Computed values

A neutral native P interstitial (P_{i}) in In5GaP4Sb2 (C222) (24-atom cell, chemical potentials of the pure elements) was studied in r2SCAN (remark: doubtful), where its formation energy E_f equals 2.6 eV.

Within optB88-vdW, a (1 1 0)-oriented Hf3Zr6N surface (Cmc21) (8.3 Å thick film) is found to have a density of states within about 0.2 eV of the Fermi energy of 1.131 states/eV per atom.

ordered Ta0.5Nb2.5S4 (Pm) was studied in PBEsol, where its average volume per atom equals 19 Å^3/atom.

Within PBEsol, Te substituting for Se (site 1 of 6) in CdZn5Se6 (Cm) (1 in 18) is found to have a substitution energy E_sub of 0.6 eV.

Within optB88-vdW, a (1 0 0)-oriented MgLaSn surface (P4/nmm) (9.2 Å thick film) is found to have a surface energy of 1.1 J m⁻².

Within r2SCAN, Y2Ti2Ga2B (C2/m) is found to have an elastic Debye temperature θD of 369.5 K.

A neutral O vacancy (V_{O}) in tetragonal zirconium oxysulfide (P4/nmm) (24-atom cell, chemical potentials of the pure elements) was studied in BLYP (remark: doubtful: it includes the strain energy of another functional's geometry), where its formation energy E_f equals 4.3 eV.

Mn on the vanadium site (Mn_{V}) in α-vanadium(V) oxide (25% Mn doping) was studied in HSE06 (remark: doubtful: it relaxed to a cell whose proportions differ from the given one's by over 8%), where its calculated maximum bandgap in the neighbourhood of the Fermi energy equals 2.072 eV, its calculated HOMO-LUMO gap equals 2.072 eV, its total spin moment ms of the cell equals 2 μ_B and its highest spin moment of any atom equals 2.016 μ_B. Experiment gives undoped V2O5 (Pmmn) a band gap of 2.1 eV.

A neutral Se vacancy (site 1 of 3) in Pb7S2Se5 (C2/m) (42-atom cell, from the pure elements) was studied in PBEsol, where its formation energy E_f equals 2.1 eV.

Within WC, ScCo2Sn (P4/mmm) is found to have a calculated bandgap of 0.0 eV.

Within r2SCAN, Ni on the Zn site (Ni_{Zn}) (site 3 of 3) in MgLa2Zn4Si3 (P-4m2) (12.5% Ni doping) (remark: doubtful) is found to have a density of states within about 0.4 eV of the Fermi energy of 0.239 states/eV per atom.

Within mBEEF, Zr substituting for Al in Pt3Al (P4/mbm) (1 in 8) is found to have a density of states within about 0.4 eV of the Fermi energy of 0.527 states/eV per atom.

Within optPBE-vdW, Co13Au2Ni12 (I4/mmm) (far pair) (remark: doubtful: it includes the strain energy of another functional's geometry) is found to have a pair interaction energy E_int (negative values indicate attraction) of -0.179 eV.

The (110) surface of Hf5Fe4Ga (P4/mmm) (8.8 Å film) was studied in HSE06, where its net magnetic moment μ equals 0.4 Bohr magnetons per atom.

a (1 1 0)-oriented LaTa2Fe3 surface (P4/mmm) (8.6 Å thick film) was studied in PET-OMat-S (machine-learned potential), where its surface energy equals 1.6 J m⁻².

Within r2SCAN, a (0 1 0)-oriented BiAsS3 surface (Pnma) (7.5 Å thick film) is found to have an electron affinity (EA) of 4.0 eV.

MgZrSb (I4/mmm) was studied in HSE06 (remark: doubtful: it includes the strain energy of another functional's geometry), where its heat of formation equals -0.6 eV per atom.

Al substituting for Ga in Zr2PdGa (P4/mmm) (25% Al) was studied in r²SCAN-L, where its density of states within about 0.4 eV of the Fermi energy equals 0.780 states/eV per atom.

Within PET-OMat-S (machine-learned potential), the (010) surface of Ti2Pd3 (Cmcm) (7.0 Å film) is found to have a surface energy of 1.5 J m⁻².

Within r2SCAN, a (1 0 0)-oriented Pb4SnSe5 surface (C2/m) (18.6 Å thick film) is found to have a calculated bandgap of 0.6 eV.

Within TPSS, a two-dimensional crystal of ordered Sb2S1.5Te1.5 (P2/m) (layer number N = 1) (remark: doubtful: it includes the strain energy of another functional's geometry) is found to have a heat of formation of -0.1 eV per atom.

Mn2PdPtTe8 (C2/m) was studied in PBEsol, where its mean Pd–neighbor distance (6 nearest neighbors) equals 2.690 Å and its mean Pt–neighbor distance (6 nearest neighbors) equals 2.683 Å.

Within PET-MAD-S 1.6 (machine-learned potential), the (001) surface of ScNi4As2 (P42/mnm) (5.6 Å film) is found to have a surface energy of 1.8 J m⁻².

Zr on the Ti site (Zr_{Ti}) in Ti2GaN (P63/mmc) (1 out of 16) was studied in r2SCAN, where its density of states within about 0.4 eV of the Fermi energy equals 0.418 states/eV per atom.

Within HSE06, a (11-20)-oriented Sc2N surface (P63mc) (9.6 Å thick film) is found to have a calculated bandgap of 0.0 eV.

a (0 1 0)-oriented HfPdSi2 surface (Pmc21) (20.9 Å thick film) was studied in r2SCAN, where its E_vac − EF equals 3.4 eV.

chalcopyrite MgSnSb2 was studied in B1WC, where its calculated maximum bandgap in the neighbourhood of the Fermi energy equals 1.276 eV and its calculated HOMO-LUMO gap equals 1.276 eV.

Pb on the Bi site (Pb_{Bi}) (next to 4 Se and 2 Te) in Bi3TeSe3 (P21/m) (1 out of 12) was studied in LDA (remark: doubtful: it includes the strain energy of another functional's geometry), where its substitution energy E_sub equals -0.5 eV.

Within r²SCAN+rVV10+SOC, a (1 0 0)-oriented CsCuSe surface (Cmcm) (10.9 Å thick film) (remark: doubtful: it includes the strain energy of another functional's geometry) is found to have a surface energy of 0.3 J m⁻².

Within r²SCAN+rVV10, TaCo (P63/mmc) is found to have a density of states within about 0.4 eV of the Fermi energy of 1.107 states/eV per atom.

Within r²SCAN+rVV10, Hf on the vanadium site (Hf_{V}) (site 1 of 2) in indium vanadate-I (1 out of 4) is found to have a total spin moment ms of the cell of 1 μ_B and a highest spin moment of any atom of 0.478 μ_B.

Within LDA, ordered ZnTe0.75Se0.25 (R-3m) is found to have a directionally averaged hole effective mass (harmonic mean) of 0.361 m_0.